DFT results

## low quartz (SiO2), F_O–Hf_Si pair, charge +1, C1 symmetry, local vibrational mode: the only one found about its light atoms, mainly a stretch of Si-F, in a phonon gap
DFT (r2SCAN) results
remark: its lab check passed, but had no case like this; further local modes may be missing
²⁸Si→³⁰Si isotope shift of the harmonic frequency for one Si atom 1.58 Å from the defect's F: -13.9 cm⁻¹

## 4H-SiC, C_Si–N_C pair, 4H polytype, charge +1, Cs symmetry, local vibrational mode: the highest of 3
DFT (r2SCAN) results
remark: may lie within the host's longitudinal optical band
harmonic isotopic shift Δν relative to ¹²C on ¹³C labeling of the defect's C atom: -19.4 cm⁻¹

## monoclinic HfO2 (No. 14), C_O–Mg_Hf pair, charge +1, at a 3-fold site of O, C1 symmetry, local vibrational mode: the only one
DFT (r2SCAN) results
remark: its lab check passed, but had no case like this
harmonic isotopic shift Δν relative to ¹²C on ¹³C labeling of the defect's C atom: -24.3 cm⁻¹

## Si, Sb_Si–N_i pair, charge +2, Cs symmetry, local vibrational mode: the 2nd highest of 2
DFT (r2SCAN) results
change in harmonic vibrational frequency on ¹⁵N labelling of the ¹⁴N atom of the defect: -21.9 cm⁻¹